Calculations on C40 tantalum disilicide (P6_422) with r2SCAN yield a phonon resistivity ρ_ph perpendicular to c at T = 300 K of 38.00 μΩ-cm, a phonon resistivity ρ_ph parallel to c at T = 300 K of 20.98 μΩ-cm, an electron-phonon coupling constant λ of 0.389 and a mean free path of electrons at 300 K of 8.257 nm. In experiments on it, the resistivity is 40.1 μΩ cm (CrSi2 type, single crystal, in the basal plane, 298 K) and the resistivity is 20.2 μΩ cm (single crystal, along c, 293 K). Calculations on tetragonal Cu4OS3 (I-42m) (7.5 GPa) with PBEsol yield a softest optical mode frequency at q = 0 (negative if unstable) of 73.22 cm-1. Calculations on rhombohedral CuO6Sn2Zn (R3) with HSE06 yield a largest atomic spin magnetic moment of 0.681 Bohr magnetons. Calculations on monoclinic O2SSe5Si4 (C2) with r2SCAN+D3(BJ) (remark: doubtful: it includes the strain energy of another functional's geometry) yield an enthalpy of mixing ΔH_mix from the C2 end members Si2S3O and Si2Se3O of 0.790 meV per atom. With PBEsol+DMFT, we obtain for monoclinic Cl2HgMn (C2/m) (under biaxial strain of +1.6% in the (010) plane) a calculated bandgap of 1.91 eV. Calculations on tetragonal Ge3SiV4Zr4 (I4mm) with PET-MAD-S 1.6 (machine-learned potential) yield a G_H of 51.16 GPa, a Hill-averaged Young's modulus of 136.3 GPa, an elastic stiffness coefficient c11 of 278.3 GPa, an elastic stiffness coefficient c12 of 37.70 GPa, an elastic stiffness coefficient c13 of 79.05 GPa and an elastic stiffness coefficient c33 of 268.7 GPa. Calculations on trigonal InS3Si (P-31m) with r2SCAN+D3(BJ) yield a calculated minimum vertical band gap of 2.393 eV. With SOGGA, we obtain for tetragonal Br2CdCl2Rb2 (I4/mmm) a G_H of 7.90 GPa, a Hill-averaged Young's modulus of 20.95 GPa, an elastic stiffness coefficient c11 of 41.44 GPa, an elastic stiffness coefficient c12 of 9.37 GPa and an elastic stiffness coefficient c13 of 11.14 GPa. Calculations on triclinic AsIn3Te4Zn (P1) with HISS yield a v_t (polycrystal) of 1.906 km/s and a Debye temperature from elastic constants of 197.5 K. Calculations on Mo6GeSi2 (P-62m) with PBEsol yield a volume of 14.6 Å^3/atom. Calculations on Co3Ag2Al (C2/m) with BEEF-vdW yield a formation energy of 0.18 eV/atom. With PET-OMAD-S+D3(BJ) (machine-learned potential), we obtain for triclinic InPS3Se (P1) a softest optical mode frequency at q = 0 (negative if unstable) of 66.29 cm-1.